a-In–Ga–Zn–O with cation ratio In:Ga:Zn = 1:4:1, O atom (of a hydroxyl; neighbours Zn at 2.01 Å (which has 4 O), Ga at 2.01 Å (5 O); H at 0.966 Å; 0.97 Å from the defect) at interstitial H (charge +1; as a hydroxyl; nearest metals Ga at 2.4 Å, Ga at 2.4 Å, Zn at 2.4 Å, Ga at 2.8 Å and Zn at 3.1 Å), 1 eV broadening, energies calibrated against the measured ZnO peak / r2SCAN with half a core hole (remark: not checked against measurements; a learned potential made the glass) / O K-edge absorption cross section at the 1st of 3 peaks 1.49 Mb / σ_peak (O K-edge, 2nd of 3 peaks) 0.81 Mb / absolute height of the 3rd of 3 oxygen K-edge absorption peaks 0.83 Mb
a-In-Ga-O (cation ratio In:Ga = 1:5), O atom (neighbours Ga at 1.85 Å (which has 5 O), Ga at 1.87 Å (4 O), In at 2.16 Å (5 O)), quenched sample no. 6, free of defects, convolved with a 1 eV broadening function, energies calibrated on the observed peak of ZnO / r2SCAN with half a core hole (remark: not checked against measurements; a learned potential made the glass) / O K-edge absorption cross section at the 1st of 3 peaks 1.11 Mb / σ_peak (O K-edge, 2nd of 3 peaks) 1.46 Mb / absolute height of the 3rd of 3 oxygen K-edge absorption peaks 0.49 Mb
a-In-Ga-O (cation ratio In:Ga = 3:1), mean spectrum of 64 random O atoms, 1 eV-broadened spectrum of the pristine material, energy-calibrated to the exp. ZnO peak / r2SCAN with half a core hole (remark: not checked against measurements; a learned potential made the glass) / O K-edge absorption cross section at the 1st of 2 peaks 0.98 Mb / σ_peak (O K-edge, 2nd of 2 peaks) 0.86 Mb
a-Ga-Zn-O (cation ratio Ga:Zn = 1:2), O atom (neighbours Ga at 1.83 Å (which has 4 O), Zn at 1.91 Å (4 O), Zn at 1.91 Å (4 O)), defect-free, quenched sample 7, rearranged to a lower-energy structure, broadened by 1 eV, energy axis aligned to the experimental ZnO peak / LAK with a full core hole on r2SCAN geometries (remark: not checked against measurements; a learned potential made the glass) / O K-edge absorption cross section at the 1st of 2 peaks 0.96 Mb / σ_peak (O K-edge, 2nd of 2 peaks) 0.40 Mb
a-In-Zn-O (cation ratio In:Zn = 1:2), O atom (neighbours Zn at 1.98 Å (which has 4 O), In at 2.18 Å (5 O), In at 2.23 Å (6 O), Zn at 2.24 Å (3 O); 3.2 Å from the defect) at an O vacancy (charge 0; the missing O was bonded to 3 Zn; nearest metals Zn at 1.5 Å, Zn at 1.7 Å, Zn at 1.7 Å, Zn at 2.9 Å and Zn at 3.2 Å), 1 eV broadening, energies calibrated against the measured ZnO peak / r2SCAN with half a core hole (remark: not checked against measurements; a learned potential made the glass) / O K-edge absorption cross section at the 1st of 2 peaks 1.17 Mb / σ_peak (O K-edge, 2nd of 2 peaks) 0.47 Mb
low-density non-crystalline InGaZnO₄ (mass density 5.53 g/cm³), O atom (neighbours Zn at 1.96 Å (which has 4 O), Zn at 1.98 Å (4 O), In at 2.06 Å (5 O)), quenched sample no. 5, free of defects, convolved with a 1 eV broadening function, energies calibrated on the observed peak of ZnO / r2SCAN with half a core hole (remark: not checked against measurements; a learned potential made the glass) / O K-edge absorption cross section at the 1st of 3 peaks 0.87 Mb / σ_peak (O K-edge, 2nd of 3 peaks) 0.85 Mb / absolute height of the 3rd of 3 oxygen K-edge absorption peaks 0.82 Mb
a-In-Zn-O (cation ratio In:Zn = 5:1), O atom (neighbours Zn at 2.00 Å (which has 5 O), In at 2.09 Å (6 O), In at 2.12 Å (6 O); 2.66 Å from the defect) at an O vacancy (charge +2; the missing O was bonded to 4 In; nearest metals In at 2.0 Å, In at 2.5 Å, In at 2.9 Å, In at 3.0 Å and Zn at 3.2 Å), 1 eV broadening, energies calibrated against the measured ZnO peak / r2SCAN with half a core hole (remark: not checked against measurements; a learned potential made the glass; includes a lasting rearrangement of the glass) / O K-edge absorption cross section at the 1st of 2 peaks 0.93 Mb / σ_peak (O K-edge, 2nd of 2 peaks) 0.85 Mb
amorphous In-Ga-Zn oxide (In:Ga:Zn = 5:1:3), O atom (neighbours Zn at 2.11 Å (which has 5 O), In at 2.11 Å (5 O), Zn at 2.12 Å (5 O), In at 2.21 Å (6 O)), defect-free, quenched sample 5, 1 eV broadening, energy scale calibrated to ZnO's measured peak / r2SCAN with half a core hole (remark: not checked against measurements; a learned potential made the glass) / O K-edge absorption cross section at the 1st of 3 peaks 0.96 Mb / σ_peak (O K-edge, 2nd of 3 peaks) 0.90 Mb / absolute height of the 3rd of 3 oxygen K-edge absorption peaks 0.44 Mb
a-In-Zn-O (cation ratio In:Zn = 1:5), O atom (neighbours Zn at 1.89 Å (which has 4 O), Zn at 1.91 Å (4 O), Zn at 1.93 Å (4 O)), quenched sample no. 1, free of defects, convolved with a 1 eV broadening function, energies calibrated on the observed peak of ZnO / r2SCAN with a full core hole (remark: not checked against measurements; a learned potential made the glass) / O K-edge absorption cross section at the 1st of 2 peaks 0.98 Mb / σ_peak (O K-edge, 2nd of 2 peaks) 0.58 Mb
a-In–Ga–Zn–O with cation ratio In:Ga:Zn = 1:2:1, O atom (neighbours Ga at 1.85 Å (which has 5 O), Zn at 1.94 Å (4 O), In at 2.27 Å (5 O)), quenched sample no. 6, free of defects, convolved with a 1 eV broadening function, energies calibrated on the observed peak of ZnO / r2SCAN with a full core hole (remark: not checked against measurements; a learned potential made the glass) / O K-edge absorption cross section at the 1st of 2 peaks 0.91 Mb / σ_peak (O K-edge, 2nd of 2 peaks) 0.94 Mb
a-Ga-Zn-O (cation ratio Ga:Zn = 1:1), O atom (neighbours Ga at 1.88 Å (which has 4 O), Zn at 1.94 Å (4 O), Zn at 1.95 Å (4 O), Ga at 2.32 Å (5 O)), quenched sample no. 5, free of defects, convolved with a 1 eV broadening function, energies calibrated on the observed peak of ZnO / r2SCAN with half a core hole (remark: not checked against measurements; a learned potential made the glass) / O K-edge absorption cross section at the 1st of 3 peaks 1.30 Mb / σ_peak (O K-edge, 2nd of 3 peaks) 0.66 Mb / absolute height of the 3rd of 3 oxygen K-edge absorption peaks 0.81 Mb
amorphous In-Ga-Zn oxide (In:Ga:Zn = 2:3:1), O atom (neighbours In at 2.05 Å (which has 4 O), In at 2.08 Å (5 O), In at 2.11 Å (5 O)), defect-free, quenched sample 7, 1 eV broadening, energy scale calibrated to ZnO's measured peak / r2SCAN with half a core hole (remark: not checked against measurements; a learned potential made the glass) / O K-edge absorption cross section at the 1st of 3 peaks 0.85 Mb / σ_peak (O K-edge, 2nd of 3 peaks) 1.07 Mb / absolute height of the 3rd of 3 oxygen K-edge absorption peaks 1.16 Mb
amorphous In-Zn oxide (In:Zn = 2:1), O atom (neighbours Zn at 2.05 Å (which has 4 O), In at 2.06 Å (4 O), In at 2.16 Å (6 O), In at 2.24 Å (5 O)), defect-free, quenched sample 1, 1 eV broadening, energy scale calibrated to ZnO's measured peak / LAK with a full core hole on r2SCAN geometries (remark: not checked against measurements; a learned potential made the glass) / O K-edge absorption cross section at the 1st of 4 peaks 0.66 Mb / σ_peak (O K-edge, 2nd of 4 peaks) 0.86 Mb / absolute height of the 3rd of 4 oxygen K-edge absorption peaks 0.85 Mb / σ_peak (O K-edge, peak 4 of 4) 0.39 Mb
a-In–Ga–Zn–O with cation ratio In:Ga:Zn = 2:1:1, O atom (neighbours Ga at 1.82 Å (which has 4 O), In at 2.07 Å (5 O), In at 2.17 Å (5 O)), quenched sample no. 5, free of defects, convolved with a 1 eV broadening function, energies calibrated on the observed peak of ZnO / r2SCAN with half a core hole (remark: not checked against measurements; a learned potential made the glass) / O K-edge absorption cross section at the 1st of 2 peaks 1.32 Mb / σ_peak (O K-edge, 2nd of 2 peaks) 0.47 Mb
a-In–Ga–Zn–O with cation ratio In:Ga:Zn = 3:2:1, O atom (neighbours Ga at 1.87 Å (which has 5 O), Zn at 1.93 Å (5 O), In at 2.09 Å (5 O)), quenched sample no. 6, free of defects, convolved with a 1 eV broadening function, energies calibrated on the observed peak of ZnO / r2SCAN with a full core hole (remark: not checked against measurements; a learned potential made the glass) / O K-edge absorption cross section at the 1st of 3 peaks 0.96 Mb / σ_peak (O K-edge, 2nd of 3 peaks) 0.89 Mb / absolute height of the 3rd of 3 oxygen K-edge absorption peaks 0.43 Mb
amorphous In-Ga oxide (In:Ga = 1:1), O atom (neighbours Ga at 1.85 Å (which has 4 O), In at 2.10 Å (5 O), In at 2.18 Å (6 O); 3.98 Å from the defect) at an O vacancy (charge +2; the missing O was bonded to 3 Ga; nearest metals Ga at 2.0 Å, Ga at 2.2 Å, Ga at 2.3 Å, Ga at 3.2 Å and In at 3.5 Å), 1 eV broadening, energy scale calibrated to ZnO's measured peak / LAK with a full core hole on r2SCAN geometries (remark: not checked against measurements; a learned potential made the glass) / O K-edge absorption cross section at the 1st of 3 peaks 0.95 Mb / σ_peak (O K-edge, 2nd of 3 peaks) 0.84 Mb / absolute height of the 3rd of 3 oxygen K-edge absorption peaks 0.43 Mb
amorphous In-Ga-Zn oxide (In:Ga:Zn = 3:1:2), O atom (neighbours Zn at 1.91 Å (which has 4 O), In at 2.04 Å (5 O), In at 2.11 Å (5 O)), defect-free, quenched sample 5, 1 eV broadening, energy scale calibrated to ZnO's measured peak / r2SCAN with half a core hole (remark: not checked against measurements; a learned potential made the glass) / O K-edge absorption cross section at the 1st of 3 peaks 0.92 Mb / σ_peak (O K-edge, 2nd of 3 peaks) 0.97 Mb / absolute height of the 3rd of 3 oxygen K-edge absorption peaks 0.70 Mb
a-Ga-Zn-O (cation ratio Ga:Zn = 2:1), O atom (neighbours Ga at 1.85 Å (which has 4 O), Ga at 1.87 Å (4 O), Ga at 1.97 Å (5 O)) (the higher in binding energy of 2 such), quenched sample no. 3, free of defects, convolved with a 1 eV broadening function, energies calibrated on the observed peak of ZnO / r2SCAN with a full core hole (remark: not checked against measurements; a learned potential made the glass) / O K-edge absorption cross section at the 1st of 2 peaks 1.38 Mb / σ_peak (O K-edge, 2nd of 2 peaks) 1.06 Mb
a-Ga-Zn-O (cation ratio Ga:Zn = 5:1), O atom (of a hydroxyl; neighbours Ga at 1.92 Å (which has 5 O), Ga at 1.95 Å (4 O); H at 0.989 Å; 0.99 Å from the defect) at interstitial H (charge +1; as a hydroxyl; nearest metals Ga at 2.4 Å, Ga at 2.4 Å, Ga at 2.4 Å, Ga at 2.5 Å and Ga at 2.9 Å), 1 eV broadening, energies calibrated against the measured ZnO peak / r2SCAN with a full core hole (remark: not checked against measurements; a learned potential made the glass) / cross-section at the top of the only O K-edge NEXAFS peak 1.64 Mb
a-In–Ga–Zn–O with cation ratio In:Ga:Zn = 3:1:1, O atom (neighbours Ga at 1.83 Å (which has 4 O), Zn at 1.93 Å (4 O), In at 2.16 Å (5 O)), quenched sample no. 6, free of defects, convolved with a 1 eV broadening function, energies calibrated on the observed peak of ZnO / LAK with a full core hole on r2SCAN geometries (remark: not checked against measurements; a learned potential made the glass) / O K-edge absorption cross section at the 1st of 2 peaks 0.91 Mb / σ_peak (O K-edge, 2nd of 2 peaks) 0.89 Mb
a-In–Ga–Zn–O with cation ratio In:Ga:Zn = 1:1:2, O atom (neighbours Zn at 1.88 Å (which has 3 O), Zn at 1.99 Å (4 O), In at 2.25 Å (6 O), In at 2.53 Å (5 O); 2.4 Å from the defect) at an O vacancy (charge +2; the missing O was bonded to 1 Ga and 3 Zn; nearest metals Zn at 2.1 Å, Zn at 2.3 Å, Ga at 2.9 Å, Zn at 2.9 Å and Zn at 3.4 Å), 1 eV broadening, energies calibrated against the measured ZnO peak / r2SCAN with half a core hole (remark: not checked against measurements; a learned potential made the glass) / O K-edge absorption cross section at the 1st of 3 peaks 1.30 Mb / σ_peak (O K-edge, 2nd of 3 peaks) 1.06 Mb / absolute height of the 3rd of 3 oxygen K-edge absorption peaks 0.49 Mb
a-In–Ga–Zn–O with cation ratio In:Ga:Zn = 1:1:4, O atom (neighbours Zn at 1.95 Å (which has 4 O), Zn at 1.98 Å (4 O), Zn at 1.98 Å (4 O), Zn at 1.99 Å (4 O)), defect-free, quenched sample 2, rearranged to a lower-energy structure, broadened by 1 eV, energy axis aligned to the experimental ZnO peak / r2SCAN with a full core hole (remark: not checked against measurements; a learned potential made the glass) / O K-edge absorption cross section at the 1st of 4 peaks 1.15 Mb / σ_peak (O K-edge, 2nd of 4 peaks) 0.93 Mb / absolute height of the 3rd of 4 oxygen K-edge absorption peaks 0.41 Mb / σ_peak (O K-edge, peak 4 of 4) 0.48 Mb
a-Ga-Zn-O (cation ratio Ga:Zn = 1:5), O atom (neighbours Ga at 1.79 Å (which has 4 O), Ga at 1.83 Å (4 O), Zn at 2.12 Å (5 O)), quenched sample no. 5, free of defects, convolved with a 1 eV broadening function, energies calibrated on the observed peak of ZnO / LAK with a full core hole on r2SCAN geometries (remark: not checked against measurements; a learned potential made the glass) / O K-edge absorption cross section at the 1st of 3 peaks 0.98 Mb / σ_peak (O K-edge, 2nd of 3 peaks) 0.86 Mb / absolute height of the 3rd of 3 oxygen K-edge absorption peaks 0.43 Mb
amorphous In-Ga-Zn oxide (In:Ga:Zn = 4:1:1), O atom (neighbours In at 2.16 Å (which has 6 O), In at 2.16 Å (6 O), In at 2.23 Å (6 O), In at 2.24 Å (6 O)), defect-free, quenched sample 7, 1 eV broadening, energy scale calibrated to ZnO's measured peak / LAK with a full core hole on r2SCAN geometries (remark: not checked against measurements; a learned potential made the glass) / O K-edge absorption cross section at the 1st of 2 peaks 0.94 Mb / σ_peak (O K-edge, 2nd of 2 peaks) 0.80 Mb